Calculated properties

* CdMgZn2Se2S2 in Cmm2, #35, 1 + 1 superlattice: DFT (PBE) mean distance from S to its 4 nearest neighbours 2.458 Å